r²SCAN+U predicts that sodium copper iron oxide (Na$_{3}$Cu$_{2}$FeO$_{6}$) in C2/m, no. 12 has a theoretical Kane energy E$_{P}$ of the lowest direct interband transition of 0.06 eV, a theoretical blueshift of the optical absorption onset from the electronic band gap of 0.22 eV, a refractive-index anisotropy at 589 nm of 1.715 and an optical constant n at 589 nm of 2.75.
r2SCAN predicts that Bi3SbTe6 in P21/m has a theoretical Kane energy E$_{P}$ of the lowest direct interband transition of 1.36 eV.
r2SCAN predicts that rock-salt CaO in Fm-3m has a theoretical Kane energy E$_{P}$ of the lowest direct interband transition of 3.07 eV.
r2SCAN gives copper indium selenide (CuIn$_{3}$Se$_{5}$) in P1, no. 1 a theoretical Kane energy E$_{P}$ of the lowest direct interband transition of 1.79 eV.